When CsKCoH₃ (P1̄, #2) is calculated with r²SCAN, the energy of formation is -0.2 eV/atom.
We ran r²SCAN on the (01-12) surface of BaB2O4 (R3c) and found that its surface energy is 0.5 J/m2.
When LiMnTe2 (P-31m) is calculated with r²SCAN, the volume is 23 Å³/atom.
When LaTi4Pd2 (P4/nmm) is calculated with r²SCAN, the energy of formation is -0.3 eV/atom.